Simulation summary

Q: What does r²SCAN+D3(BJ) give for Cl substituting for S (site 5 of 7) in W2Mo2S7Te in P3m1 (1 in 21)?
A: The lattice constant a is 3.217 Å, the unit-cell edge length c is 25.12 Å, the average distance from the dopant site to its 3 nearest neighbors is 2.530 Å and the per-atom volume change ΔV/V_0 is 0.146 %.

Task: estimate the DFT (PBEsol) result for a (112̄0) slab of Y₂CSe in R3̄m, #166 (slab thickness = 3.7 Å).
Answer: surface energy 1.14 J/m^2

Task: estimate the optB88-vdW result for a 2D sheet of InGaSeTe in Cm, #8 (2 monolayers).
Answer: electron effective mass m* 0.16 m_0

Task: estimate the DFT (PBE) result for TiSnP₂N₆ in Imm2, #44 (remark: doubtful).
Answer: total (electronic + ionic) dielectric constant 14.7

Q: What does DFT (PBEsol) give for P_C (next to 6 Nb) in HfNbAlC in P3̄m1, #164 (substituted fraction x = 1/8) (remark: doubtful: it includes the strain energy of another functional's geometry)?
A: The substitutional energy is 0.93 eV.

Q: What does DFT (PBEsol) give for Bi_Ge in quartz-type germania (x_Bi = 16.7%)?
A: The lattice constant a is 4.982 Å, the unit-cell edge length c is 6.044 Å, the average distance from the dopant site to its 4 nearest neighbors is 2.139 Å and the per-atom volume change ΔV/V_0 is 6.602 %.

Task: estimate the DFT (LDA) result for the (11-20) surface of ferroelectric LiNbO3 in R3c (5.2 Å film).
Answer: calculated direct gap E_g,dir 3.428 eV
In the lab, bulk LiNbO3 (R3c) shows a smallest direct gap of 3.9 eV (single crystal, 298 K, direct transition).

Q: What does DFT (r2SCAN) give for ZrSiC₂ in R3m, #160?
A: The cell volume per atom is 13.4 Å3/atom.

Task: estimate the DFT (PBEsol) result for HfZrN in Pmn21.
Answer: cell volume per atom 15.4 Å3/atom

Q: What does DFT (PBEsol) give for a (100) slab of Hf₂TiN₃ in C2/m, #12 (slab thickness = 19.9 Å)?
A: The vacuum work function is 2.59 eV.

Q: What does DFT (PBEsol) give for a (112̄0) slab of CoAg in R3̄m, #166 (slab thickness = 6.7 Å)?
A: The vacuum work function is 4.42 eV.

Q: What does DFT (r2SCAN) give for marcasite-type ruthenium ditelluride in Pnnm, #58?
A: The calculated band gap is 0.60 eV.
In the lab, RuTe2 (phase not stated) shows a band gap of 0.25 eV (thermal gap).

Q: What does DFT (PBEsol) give for calcite-type cobalt(II) carbonate (remark: not the ground state)?
A: The largest local magnetic moment (spin contribution) is 2.502 μB.

Task: estimate the PBE+D3(BJ) result for a (100) slab of Ga₃As₂Sb in I4̄m2, #119 (slab thickness = 4.1 Å).
Answer: calculated band gap 0.96 eV

Task: estimate the DFT (r2SCAN) result for neutral Bᵢ in ThRu₂B₂ in Fddd, #70 (30-atom host supercell).
Answer: average DOS within approximately ±0.4 eV of the Fermi level 0.370 states/eV per atom

Task: estimate the HSE06@PBE result for a 2D sheet of MoSTe in Cm, #8 (3 monolayers) (remark: doubtful).
Answer: E_vac − E_CBM 4.50 eV